DFT results

the oxidation of the Ge–Sn bond in the GeSn cluster model GeF₃-SnH₃ by H₂O₂ in aqueous solution (explicit solvation by 3 extra waters, 1 molar etchant, oxidation in more than one elementary step) was studied in ωB97M-V/SMD//B3LYP-D4 (remark: this method missed its lab check; the vibrations don't confirm a saddle), where its ΔG_TS1 relative to the sum of the isolated reactants (Sn–O bond making, T = 25 °C) equals 38.8 kJ/mol.
Within LC-ωPBE-D3(BJ)/SMD//B3LYP-D4, the cleavage of the Si–O bond by H₃PO₄ in water for the Si(OSiH₃)₃-OSiH₃ cluster model of SiO₂ (explicit solvation by 3 further H2O, 1 mol dm⁻³ etchant, by an associative mechanism) (remark: this method missed its lab check; in ωB97M-V/SMD it lies below a neighboring minimum, so is no barrier from that side) is found to have a ΔG_TS1 relative to the sum of the isolated reactants (Si–O bond making, T = 25 °C) of 62.7 kJ/mol and a free energy at 25 °C of the third activated complex (cleavage of the Si-O bond) with the separated reactants taken as zero of 75.1 kJ/mol.
the nucleophilic cleavage by F⁻ of the Si–N bond in the SiF₃-NH₂ cluster model of Si3N4 in aqueous media (explicit solvation by 3 further H2O, 1 mol dm⁻³ etchant, by an associative mechanism) was studied in LC-ωPBE-D3(BJ)/SMD//B3LYP-D4 (remark: this method missed its lab check; no saddle was found, so a constrained structure stands in for it; in ωB97M-V/SMD it lies below a neighboring minimum, so is no barrier from that side), where its ΔG_TS1 relative to the sum of the isolated reactants (Si–F bond making, T = 25 °C) equals 30.9 kJ/mol.
the aqueous cleavage of the Si-Si bond of Si(OH)-Si across the dimer of a nine-atom cage cut from Si(100) and capped with H (a cluster model of silicon) by HF (explicit solvation by 3 further H2O, 1 mol dm⁻³ etchant, by an associative mechanism) was studied in LC-ωPBE-D3(BJ)/SMD//B3LYP-D4 (remark: this method missed its lab check; in ωB97M-V/SMD it lies below a neighboring minimum, so is no barrier from that side), where its ΔG_TS1 vs. isolated reactants (Si–F bond making plus 2 H transfers, T = 25 °C) equals 54.6 kJ/mol.
Si(OH)₂F–OSiH₃ + H₃O⁺(aq) (Si–O acid hydrolysis, SiO₂ cluster model) (1 further explicit water, etchant at 1 mol/L, associative path) was studied in ωB97M-V/SMD//B3LYP-D4 (remark: this method missed its lab check; in ωB97M-V/SMD it lies below a neighboring minimum, so is no barrier from that side; with so few waters the separated reactants lie too high, so the etchant seems too reactive), where its relative Gibbs energy of TS1 (Si-O bond forming and H transfer, 25 °C, separated reactants taken as zero) equals 72.9 kJ/mol.
the reaction of OH⁻ with the cyclic SiF₂O(SiH₂O) cluster in water (strained SiO₂ model, breaking the Si–O bond of SiF₂-O) (explicit solvation by 3 further H2O, 1 mol dm⁻³ etchant, by an associative mechanism) was studied in DLPNO-CCSD(T)/CBS//B3LYP-D4 plus ωB97M-V/SMD solvation (remark: this method missed its lab check; no saddle was found, so a constrained structure stands in for it; in ωB97M-V/SMD it lies below a neighboring minimum, so is no barrier from that side), where its relative Gibbs energy of TS1 (Si-O bond forming and H transfer, 25 °C, separated reactants taken as zero) equals 37.1 kJ/mol.
Within DLPNO-CCSD(T)/CBS//B3LYP-D4 plus ωB97M-V/SMD solvation, the breaking of the Ge-Si bond in a cluster model of SiGe, GeH₃-SiH₃, on reaction with F⁻ in the aqueous phase (3 additional explicit water molecules, 1 M etchant, direct pathway without adduct formation) (remark: this method missed its lab check; no saddle was found, so a constrained structure stands in for it; in ωB97M-V/SMD it lies below a neighboring minimum, so is no barrier from that side) is found to have a G(TS1) − G(separated reactants) for Ge-F formation and Ge-Si cleavage at 25 °C of 167.4 kJ/mol and a G(TS2) − ΣG(isolated reactants) for the Ge–O bond-forming step at 25 °C of 172.4 kJ/mol.
Within ωB97M-V/SMD//B3LYP-D4, the breaking of the Ge-Si bond in a cluster model of SiGe, GeHF₂-SiH₃, on reaction with F⁻ in the aqueous phase (explicit solvation by 3 further H2O, 1 mol dm⁻³ etchant, by an associative mechanism) (remark: this method missed its lab check; no saddle was found, so a constrained structure stands in for it; in ωB97M-V/SMD it lies below a neighboring minimum, so is no barrier from that side) is found to have a ΔG_TS1 relative to the sum of the isolated reactants (Ge–F bond making, T = 25 °C) of 33.3 kJ/mol.
the aqueous oxidation of the Ga-P bond of Ga(OH)2(H2O)-PH2 (a cluster model of GaP) by Cl2 (3 further explicit waters, etchant at 1 mol/L, multistep oxidation) was studied in ωB97M-V/SMD//B3LYP-D4 (remark: this method missed its lab check; no saddle was found, so a constrained structure stands in for it; includes the metal's uptake of water; the metal may hold too few waters), where its Gibbs energy of the first transition state relative to the separated reactants (P-Cl forms and Cl-Cl breaks, 25 °C) equals 6.4 kJ/mol and its G(TS2) − ΣG(isolated reactants) for the P–Cl bond-forming step at 25 °C equals -198.0 kJ/mol.
the aqueous cleavage of the Ge-H bond of GeH(GeH3)2-H (a cluster model of germanium) by NH3 (3 further explicit waters, etchant at 1 mol/L, direct path with no adduct) was studied in r²SCAN-D4/SMD//B3LYP-D4 (remark: this method missed its lab check; no saddle was found, so a constrained structure stands in for it), where its G(TS1) − G(separated reactants) for Ge-N formation and Ge-H cleavage at 25 °C equals 172.4 kJ/mol.
HF₂⁻-induced Si–C bond scission in SiF₃–CH₃ (low-k OSG cluster model) in aqueous solution (explicit solvation by 6 further H2O, 1 mol dm⁻³ etchant, by an associative mechanism) was studied in LC-ωPBE-D3(BJ)/SMD//B3LYP-D4 (remark: this method missed its lab check; no saddle was found, so a constrained structure stands in for it), where its relative Gibbs energy of TS1 (Si-F bond forming and H transfer, 25 °C, separated reactants taken as zero) equals 41.5 kJ/mol.
Within LC-ωPBE-D3(BJ)/SMD//B3LYP-D4, Si-O bond breaking by H2O in the water-solvated SiF₃-OSi(OH)F₂ cluster model of SiO₂ (in neat water with 3 additional explicit waters, associative route) (remark: this method missed its lab check; no saddle was found, so a constrained structure stands in for it; in ωB97M-V/SMD it lies below a neighboring minimum, so is no barrier from that side) is found to have a ΔG_TS1 relative to the sum of the isolated reactants (Si–O bond making, T = 25 °C) of 11.1 kJ/mol.
Within PBE0-D3(BJ)/SMD//B3LYP-D4, Si–Si bond cleavage by aqueous OH⁻ at the (100)-like SiHF-Si edge site of the H-terminated Si10 cage cluster (explicit solvation by 3 further H2O, 1 mol dm⁻³ etchant, by an associative mechanism) (remark: this method missed its lab check; in ωB97M-V/SMD it lies below a neighboring minimum, so is no barrier from that side) is found to have a ΔG_TS1 vs. isolated reactants (Si–O bond making plus 2 H transfers, T = 25 °C) of 43.6 kJ/mol.
Within ωB97M-V/SMD//B3LYP-D4, the Ge wet-etch step modeled by Ge-Ge cleavage of the GeH(OH)₂-GeH₃ cluster with F⁻(aq) (explicit solvation by 3 further H2O, 1 mol dm⁻³ etchant, by an associative mechanism) (remark: this method missed its lab check; in ωB97M-V/SMD it lies below a neighboring minimum, so is no barrier from that side) is found to have a ΔG_TS1 relative to the sum of the isolated reactants (Ge–F bond making, T = 25 °C) of 39.9 kJ/mol.
Within ωB97M-V/C-PCM//B3LYP-D4, the aqueous oxidation of the Ge-H bond of Ge(SiH3)F2-H (a cluster model of SiGe) by H2O2 (3 further explicit waters, etchant at 1 mol/L, multistep oxidation) (remark: this method missed its lab check; in ωB97M-V/SMD it lies below a neighboring minimum, so is no barrier from that side) is found to have a relative Gibbs energy of TS1 (Ge-O bond forming and H transfer, 25 °C, separated reactants taken as zero) of 47.9 kJ/mol.
Within r²SCAN-D4/SMD//B3LYP-D4, HF₂⁻-mediated Hf–O bond scission in the HfO₂ model cluster Hf(OH)₃-OHf(OH)₃ in water (1 further explicit water, etchant at 1 mol/L, a path on which the metal first binds the new group) (remark: this method missed its lab check; in ωB97M-V/SMD it lies below a neighboring minimum, so is no barrier from that side; includes the metal's uptake of water; the metal may hold too few waters; with so few waters the separated reactants lie too high, so the etchant seems too reactive; forms with a further bridge, which can be much lower, were left out) is found to have a ΔG_TS1 relative to the sum of the isolated reactants (Hf–F bond making, T = 25 °C) of -16.3 kJ/mol.
the aqueous cleavage of the In-Sb bond of InCl2(H2O)-SbH2 (a cluster model of InSb) by OH⁻ (3 further explicit waters, etchant at 1 mol/L, hydrolysis) was studied in LC-ωPBE-D3(BJ)/SMD//B3LYP-D4 (remark: this method missed its lab check; no saddle was found, so a constrained structure stands in for it; includes the metal's uptake of water; the metal may hold too few waters), where its Gibbs energy of the first transition state relative to the separated reactants (In-Sb breaks, 25 °C) equals 78.0 kJ/mol.
H₃PO₄-assisted hydrolysis of the Si–N bond in the silicon nitride cluster model SiF₃-NH₂ in aqueous solution (explicit solvation by 3 further H2O, 1 mol dm⁻³ etchant, by an associative mechanism) was studied in ωB97M-V/C-PCM//B3LYP-D4 (remark: this method missed its lab check; no saddle was found, so a constrained structure stands in for it), where its ΔG_TS1 relative to the sum of the isolated reactants (Si–O bond making, T = 25 °C) equals 34.1 kJ/mol.
the aqueous oxidation of the Si-Si bond of Si(OSiH3)2(SiH3)-SiH3 (a cluster model of silicon under its native oxide) by HO2⁻ (explicit solvation by 3 extra waters, 1 molar etchant, oxidation in more than one elementary step) was studied in PBE0-D3(BJ)/SMD//B3LYP-D4 (remark: this method missed its lab check; no saddle was found, so a constrained structure stands in for it), where its ΔG_TS1 relative to the sum of the isolated reactants (Si–O bond making, T = 25 °C) equals 29.2 kJ/mol.
HF₂⁻-mediated W–O bond scission in the WO₃ model cluster WO₂(OH)-OWO₂OH in water (3 extra explicit H2O, [etchant] = 1 M, incoming ligand coordinates to the metal first) was studied in ωB97M-V/SMD//B3LYP-D4 (remark: this method missed its lab check; in ωB97M-V/SMD it lies below a neighboring minimum, so is no barrier from that side; includes the metal's uptake of water; the metal may hold too few waters; forms with a further bridge, which can be much lower, were left out), where its ΔG_TS1 relative to the sum of the isolated reactants (W–F bond making, T = 25 °C) equals -38.7 kJ/mol and its free energy at 25 °C of the third activated complex (cleavage of the W-O bond) with the separated reactants taken as zero equals -40.2 kJ/mol.
Within ωB97M-V/C-PCM//B3LYP-D4, the aqueous cleavage of the Si-O bond of SiF2-O in the ring SiF2O(SiH2O)2 (a cluster model of strained SiO2) by F⁻ (explicit solvation by 3 further H2O, 1 mol dm⁻³ etchant, by an associative mechanism) (remark: this method missed its lab check; in ωB97M-V/SMD it lies below a neighboring minimum, so is no barrier from that side) is found to have a ΔG_TS1 relative to the sum of the isolated reactants (Si–F bond making, T = 25 °C) of 12.8 kJ/mol.
the Ge–O bond-breaking reaction in the etching of SiGe oxide by aqueous HF with H₃O⁺, modeled by the Ge(OH)₂F-OSiH₃ cluster (associative mechanism, 3 additional explicit waters, preformed etchant complex at 1 mol/L) was studied in LC-ωPBE-D3(BJ)/SMD//B3LYP-D4 (remark: this method missed its lab check; in ωB97M-V/SMD it lies below a neighboring minimum, so is no barrier from that side), where its relative Gibbs energy of TS1 (Ge-F bond forming and H transfer, 25 °C, separated reactants taken as zero) equals 33.5 kJ/mol, its Gibbs energy ΔG of transition state 2 (transfer of hydrogen) relative to the infinitely separated reactants at 25 °C equals 19.9 kJ/mol and its ΔG (separated reactants → TS5, H transfer, T = 25 °C) equals 21.6 kJ/mol.
Within r²SCAN-D4/SMD//B3LYP-D4, the neutral hydrolysis of the Si–H bond of SiGe in aqueous media (cluster model: Si(GeH₃)₃–H) (in neat water with 3 additional explicit waters, associative route) (remark: this method missed its lab check; in ωB97M-V/SMD it lies below a neighboring minimum, so is no barrier from that side) is found to have a ΔG_TS1 vs. isolated reactants (Si–O bond making plus 2 H transfers, T = 25 °C) of 101.1 kJ/mol.
Within r²SCAN-D4/SMD//B3LYP-D4, the aqueous-phase Ge–Ge cleavage reaction of GeH₂F-GeH₃ (a cluster model for Ge) with HF (explicit solvation by 3 further H2O, 1 mol dm⁻³ etchant, by an associative mechanism) (remark: this method missed its lab check; in ωB97M-V/SMD it lies below a neighboring minimum, so is no barrier from that side) is found to have a ΔG_TS1 vs. isolated reactants (Ge–F bond making plus 2 H transfers, T = 25 °C) of 32.0 kJ/mol.